Calculated properties

MACE-MPA-0 (machine-learned potential) gives monoclinic CoPd2 [C2/m, No. 12] a cell volume per atom of 14.2 A^3/atom.